First-principles data

## freestanding (001)-oriented tetragonal HfO<sub>2</sub> (P42/nmc) thin film with a thickness of 5 cation layers, bare slab, Miller indices for a 3.6 × 3.6 × 5.2 Å cell
one-shot HSE06 on r²SCAN+rVV10 orbitals and geometries results
remark: not checked against measurements; it may have no barrier to the lower form; only metastable
surface energy σ (mean of both faces): 1.33 J m-2
energy above the bulk monoclinic (P21/c) polymorph: 578.1 meV per cation

## rhodium metal (Rh) (Fm-3m, no. 225), (701) slab, off-cut from (100), not reconstructed
r²SCAN+rVV10 on rescaled PBEsol geometries results
remark: not checked against measurements; run without spin, though a magnetic state lies lower
surface energy σ: 3.13 J m-2

## a free-standing (110) film of 8 cation layers cut from monoclinic (P21/c) ZrO2, with 3 HF taken up on each face per 39 Å² cell
LDA on r²SCAN+rVV10 geometries results
remark: not checked against measurements
surface energy σ (mean of both faces, relative to the crystal and free HF at 0 K): -1.10 J m-2
ΔE vs. bulk m-phase (P21/c) and free HF at 0 K: -330.2 meV per cation
reaction energy per HF taken up by the bare film (negative if exothermic): -2.134 eV

## vacuum-separated Hf<sub>0.5</sub>Zr<sub>0.5</sub>O<sub>2</sub> (011) slab containing 8 cation planes and constructed from the non-centrosymmetric orthorhombic structure (space group Pca2_1), polar axis c, Hf and Zr in alternate planes, at -3% biaxial strain, with 1 × (OH⁻ added on the positive face and H⁺ added on the negative face) per 35 Å² cell
LDA on r²SCAN+rVV10 geometries results
remark: not checked against measurements
surface energy σ (mean of both faces, relative to the equally strained crystal and free H2O at 0 K): 1.24 J m-2
energy relative to the bulk monoclinic (P21/c) phase without strain and free H2O at 0 K: 414.9 meV per cation
energy of the bulk counterpart under the same strain above the strain-free bulk P21/c phase: 75.0 meV per cation

## free-standing (0001)-cut membrane of corundum-structured Al<sub>2</sub>O<sub>3</sub> (R-3c) comprising 8 cationic layers, indices based on a 4.8 × 4.8 × 13.0 Å unit cell, Cl substituted for 1 O per 20 Å² on each face, 2 Cl per O removed
PBEsol on r²SCAN+rVV10 geometries results
remark: not checked against measurements
surface energy σ (mean of both faces, relative to the crystal and free HCl and H2O at 0 K): 1.49 J m-2
energy relative to the bulk α (corundum, R-3c) phase and free HCl and H2O at 0 K: 227.0 meV per cation
ΔE<sub>rxn</sub> per O exchanged for 2 Cl (clean-slab reference, HCl consumed, H<sub>2</sub>O formed, negative if favored): -0.443 eV
absolute electrostatic potential energy difference between the vacuum regions on either side of the slab: 0.00 eV

## niobium disilicide (NbSi<sub>2</sub>) (P6<sub>4</sub>22, no. 181), (11-20) slab, outer planes as cut: NbSi2/Nb2Si2/Si2/NbSi2 at depths of 0.0/1.2/1.3/2.4 Å
optB88-vdW//rev-vdW-DF2 results
remark: not checked against measurements
surface energy σ: 2.19 J m-2

## ScSi (Cmcm), (010) surface, outer planes as cut: Si/Sc/Sc/Si at depths of 0.0/0.6/2.8/3.3 Å, axes: 4.0 × 9.9 × 3.7 Å
RPBE//rev-vdW-DF2 results
remark: not checked against measurements
surface energy σ: 1.49 J m-2

## free-standing (0001)-cut membrane of corundum-structured Ga<sub>2</sub>O<sub>3</sub> (R-3c) comprising 4 cationic layers, bare slab, Miller indices for a 5.0 × 5.0 × 13.4 Å cell
r²SCAN on r²SCAN+rVV10 geometries results
remark: not checked against measurements
surface energy σ (mean of both faces): 1.26 J m-2
energy relative to the bulk β (C2/m) phase: 453.9 meV per cation
energy of the crystal that it was cut from relative to the bulk β (C2/m) phase: 28.6 meV per cation
absolute electrostatic potential energy difference between the vacuum regions on either side of the slab: 0.00 eV

## vanadium trialuminide (VAl<sub>3</sub>) (I4/mmm, no. 139), (001) slab, outer planes as cut: Al2/AlV/Al2/AlV at depths of 0.0/2.1/4.1/6.2 Å, axes: 3.8 × 3.8 × 8.3 Å
RPBE//rev-vdW-DF2 results
remark: not checked against measurements
surface energy σ (at mid-range chemical potentials): 1.68 J m-2

## ruthenium monosilicide (RuSi) (Pm-3m, no. 221), (100) slab, outer planes as cut: Si/Ru/Si/Ru at depths of 0.0/1.5/2.9/4.4 Å
optB88-vdW//rev-vdW-DF2 results
remark: not checked against measurements
surface energy σ (at mid-range chemical potentials): 2.84 J m-2

## platinum silicide (PtSi) (Pnma, no. 62), (111) slab, outer planes as cut: Pt/Si/Si/Pt at depths of 0.0/0.1/0.2/0.3 Å, axes: 5.7 × 3.6 × 6.0 Å
optB88-vdW//rev-vdW-DF2 results
remark: not checked against measurements
surface energy σ: 1.38 J m-2

## isolated TiO<sub>2</sub>(001) slab of 6 cation layers cleaved from bulk anatase (I41/amd), (2×2) surface cell of 57 Å², 1 H<sub>2</sub>O adsorbed per side
LDA on r²SCAN+rVV10 geometries results
remark: the same calculation in r2SCAN+rVV10 missed its lab check
surface energy σ (mean of both faces, relative to the crystal and free H2O at 0 K): 0.84 J m-2
reaction energy per H<sub>2</sub>O taken up by the bare film (negative if exothermic): -1.720 eV

## nickel monoaluminide (NiAl) (Pm-3m, no. 221), (301) slab, unreconstructed, vicinal to Al-terminated (100), most stable step-edge termination (PBEsol, mid-range chemical potentials), lowest-coordinated atom 8-fold Al, deficit of 0.5 Al atoms per period relative to bulk plus terraces
RPBE on rescaled PBEsol geometries results
remark: not checked against measurements
surface energy σ (chemical potentials midway between the pure elements' limits): 1.75 J m-2

## substrate-free film of 8 cation planes cut parallel to (100) from a halite-type MgO crystal (Fm-3m), pristine surfaces, 2D lattice optimized, areas of the initial as-cut cell
r²SCAN on r²SCAN+rVV10 geometries results
remark: not checked against measurements
surface energy σ (mean of both faces): 1.07 J m-2
energy relative to the bulk rock salt (Fm-3m) phase: 146.5 meV per cation
absolute electrostatic potential energy difference between the vacuum regions on either side of the slab: 0.00 eV

## a free-standing (11-20) film of 10 cation layers cut from wurtzite (P63mc) GaN, with 1 NH3 taken up on each face per 29 Å² cell
LDA on r²SCAN+rVV10 geometries results
remark: not checked against measurements
surface energy σ (mean of both faces, relative to the crystal and free NH3 at 0 K): 0.87 J m-2
energy above the bulk hexagonal wurtzite phase (P63mc) plus free NH<sub>3</sub> at 0 K: 155.3 meV per cation
reaction energy per NH<sub>3</sub> taken up by the bare film (negative if exothermic): -2.093 eV

## niobium trialuminide (NbAl<sub>3</sub>) (I4/mmm, no. 139), (001) slab, outer planes as cut: AlNb/Al2/AlNb/Al2 at depths of 0.0/2.2/4.3/6.5 Å, axes: 3.8 × 3.8 × 8.6 Å
r²SCAN+rVV10//rev-vdW-DF2 results
remark: not checked against measurements
surface energy σ (at mid-range chemical potentials): 2.74 J m-2

## NiSi (Pnma), (102) surface, outer planes as cut: Ni/Ni/Si/Ni at depths of 0.0/0.6/1.2/1.3 Å, axes: 5.2 × 3.4 × 5.6 Å
rev-vdW-DF2 results
remark: not checked against measurements
surface energy σ (at mid-range chemical potentials): 2.28 J m-2
surface energy σ (Si-poor limit): 2.21 J m-2
surface energy σ (Si-rich limit): 2.36 J m-2

## CoSi (P213), (210) surface, outer planes as cut: CoSi/Co/Si/CoSi at depths of 0.0/0.2/0.3/0.4 Å
rev-vdW-DF2 results
remark: not checked against measurements
surface energy σ: 2.28 J m-2

## a free-standing (0001) film of 3 cation layers cut from wurtzite (P63mc) ZnO, 2×2 cell, with 1 × (O²⁻ added on the positive face and O²⁻ taken off on the negative face) per 36 Å² cell
r²SCAN on r²SCAN+rVV10 geometries results
remark: not checked against measurements
surface energy σ (mean of both faces): 1.58 J m-2
energy above the bulk wurtzite phase (P63mc): 594.1 meV per cation
vacuum level step across the film (positive-polarization side minus negative-polarization side): -0.15 eV

## Ti5Si3 (P63/mcm), (10-10) surface, outer planes as cut: Ti2/Ti2/Ti2Si2/Ti2 at depths of 0.0/0.5/2.2/3.8 Å
optB88-vdW//rev-vdW-DF2 results
remark: not checked against measurements
surface energy σ (at mid-range chemical potentials): 3.10 J m-2

## RhSi (Pnma), (001) surface, outer planes as cut: Rh/Si/Si/Rh at depths of 0.0/0.9/1.7/2.6 Å, axes: 5.6 × 3.1 × 6.4 Å
rev-vdW-DF2 results
remark: not checked against measurements
surface energy σ: 2.72 J m-2

## copper dialuminide (CuAl<sub>2</sub>) (I4/mcm, no. 140), (112) slab, outer planes as cut: Al/Al/Al2Cu2/Al at depths of 0.0/0.8/1.4/2.1 Å, axes: 6.0 × 6.0 × 4.9 Å
r²SCAN+rVV10//rev-vdW-DF2 results
remark: not checked against measurements; in this method the crystal is unstable against its neighbouring phases
surface energy σ (at mid-range chemical potentials): 1.30 J m-2

## free-standing rutile (P42/mnm) SnO<sub>2</sub>(100) slab with 10 cation layers, nothing adsorbed on either face
r²SCAN on r²SCAN+rVV10 geometries results
remark: not checked against measurements
surface energy σ (mean of both faces): 1.45 J m-2
ΔE vs. bulk rutile (P42/mnm): 275.4 meV per cation
absolute electrostatic potential energy difference between the vacuum regions on either side of the slab: 0.01 eV

## iridium monosilicide (IrSi) (Pnma, no. 62), (111) slab, outer planes as cut: Si/Ir/Si2/Ir at depths of 0.0/0.2/0.3/0.5 Å, axes: 5.6 × 3.3 × 6.3 Å
r²SCAN+rVV10//rev-vdW-DF2 results
remark: not checked against measurements
surface energy σ (at mid-range chemical potentials): 2.06 J m-2

## titanium trialuminide (Al<sub>3</sub>Ti) (I4/mmm, no. 139), (101) slab, outer planes as cut: Al/Al/Ti/Al at depths of 0.0/0.9/1.8/2.6 Å, axes: 3.8 × 3.8 × 8.6 Å
RPBE//rev-vdW-DF2 results
remark: not checked against measurements
surface energy σ (at mid-range chemical potentials): 1.48 J m-2

## CuAl (C2/m), (110) surface, outer planes as cut: Al/Cu/Al/Cu at depths of 0.0/0.5/0.8/1.0 Å, axes: 12.1 × 4.1 × 6.9 Å
rev-vdW-DF2 results
remark: not checked against measurements
surface energy σ (at mid-range chemical potentials): 1.60 J m-2
surface energy σ (Al-poor limit): 1.58 J m-2
surface energy σ (Al-rich limit): 1.62 J m-2